Calculated properties

Formula & Theory & Remark & Migration barrier of the pair of substitutional Ti and a vacancy on W sites (along [1-10]) [eV] & Migration barrier of the pair of substitutional Ti and a vacancy on W sites (along [11-1]) [eV] \\
\hline
Ti diffusion along the Σ3 (112)[1-10] symmetric tilt grain boundary in bcc W & r2SCAN & this method missed its lab check & 1.85 & 1.79 \\